B2 Bi4 O9 [P2₁/c], evaluated at temperature T = 300 K by DFT (r2SCAN) → κL along a in a single 100 nm grain 0.91 W/m·K, b-axis κph within one 100 nm crystallite 0.96 W/m·K, grain-interior phonon thermal conductivity parallel to c at 100 nm grain size 0.87 W/m·K
K1 Pt2 Se3 [R3̄m], evaluated at temperature T = 300 K by r2SCAN+rVV10 → κL along a in a single 100 nm grain 2.8 W/m·K, b-axis κph within one 100 nm crystallite 2.8 W/m·K, grain-interior phonon thermal conductivity parallel to c at 100 nm grain size 0.63 W/m·K
Ca3In2P4 [Pnnm], at 300 K by DFT (r2SCAN) → κL along a in a single 100 nm grain 0.99 W/m·K, b-axis κph within one 100 nm crystallite 0.98 W/m·K, grain-interior phonon thermal conductivity parallel to c at 100 nm grain size 2.0 W/m·K
O7 P2 V1 [Fdd2], evaluated at temperature T = 300 K by r2SCAN+U → κL along a in a single 100 nm grain 2.3 W/m·K, b-axis κph within one 100 nm crystallite 2.6 W/m·K, grain-interior phonon thermal conductivity parallel to c at 100 nm grain size 2.3 W/m·K
Cs2 I6 O18 Sn1 [R3̄], evaluated at temperature T = 600 K by DFT (r2SCAN) → κL along a in a single 100 nm grain 0.69 W/m·K, b-axis κph within one 100 nm crystallite 0.69 W/m·K, grain-interior phonon thermal conductivity parallel to c at 100 nm grain size 0.76 W/m·K
Al5 Au1 Te8 [P4̄2m], evaluated at temperature T = 300 K by r2SCAN+rVV10 → κL along a in a single 100 nm grain 1.3 W/m·K, b-axis κph within one 100 nm crystallite 1.3 W/m·K, grain-interior phonon thermal conductivity parallel to c at 100 nm grain size 0.32 W/m·K
P4 Pd1 Si4 [P1], evaluated at temperature T = 600 K by DFT (r2SCAN) → κL along a in a single 100 nm grain 3.0 W/m·K, b-axis κph within one 100 nm crystallite 3.1 W/m·K, grain-interior phonon thermal conductivity parallel to c at 100 nm grain size 3.6 W/m·K
Ca3MgSn2 [Ibam], at 300 K by DFT (r2SCAN) → κL along a in a single 100 nm grain 1.4 W/m·K, b-axis κph within one 100 nm crystallite 1.2 W/m·K, grain-interior phonon thermal conductivity parallel to c at 100 nm grain size 1.9 W/m·K
AgAlGeSe4 [I-4], at 300 K by r2SCAN+rVV10 → κL along a in a single 100 nm grain 1.1 W/m·K, b-axis κph within one 100 nm crystallite 1.1 W/m·K, grain-interior phonon thermal conductivity parallel to c at 100 nm grain size 1.2 W/m·K
F2 I1 Na1 O2 [Cmcm], evaluated at temperature T = 300 K by DFT (r2SCAN) → κL along a in a single 100 nm grain 1.6 W/m·K, b-axis κph within one 100 nm crystallite 0.97 W/m·K, grain-interior phonon thermal conductivity parallel to c at 100 nm grain size 1.7 W/m·K
CaO₂ (calcium peroxide) [Pna2₁], evaluated at temperature T = 300 K by DFT (r2SCAN) → κL along a in a single 100 nm grain 6.0 W/m·K, b-axis κph within one 100 nm crystallite 6.6 W/m·K, grain-interior phonon thermal conductivity parallel to c at 100 nm grain size 5.3 W/m·K
MnH₂P₂O₇ (manganese dihydrogen diphosphate) [C2/c], evaluated at temperature T = 600 K by r2SCAN+U → κL along a in a single 100 nm grain 1.7 W/m·K, b-axis κph within one 100 nm crystallite 1.8 W/m·K, grain-interior phonon thermal conductivity parallel to c at 100 nm grain size 1.4 W/m·K
BaZn2P2 [I4/mmm], at 300 K by DFT (r2SCAN) → κL along a in a single 100 nm grain 2.8 W/m·K, b-axis κph within one 100 nm crystallite 2.8 W/m·K, grain-interior phonon thermal conductivity parallel to c at 100 nm grain size 1.4 W/m·K
Cu2MoSe4 [I-42m], at 300 K by r2SCAN+rVV10 → κL along a in a single 100 nm grain 4.4 W/m·K, b-axis κph within one 100 nm crystallite 4.4 W/m·K, grain-interior phonon thermal conductivity parallel to c at 100 nm grain size 0.73 W/m·K
N4 P2 Sn1 [Cmm2], evaluated at temperature T = 600 K by DFT (r2SCAN) → κL along a in a single 100 nm grain 3.4 W/m·K, b-axis κph within one 100 nm crystallite 3.4 W/m·K, grain-interior phonon thermal conductivity parallel to c at 100 nm grain size 3.1 W/m·K
Ba3 O9 Pt1 Ru1 Y1 [C2/m], evaluated at temperature T = 600 K by DFT (r2SCAN) → κL along a in a single 100 nm grain 1.1 W/m·K, b-axis κph within one 100 nm crystallite 1.1 W/m·K, grain-interior phonon thermal conductivity parallel to c at 100 nm grain size 1.1 W/m·K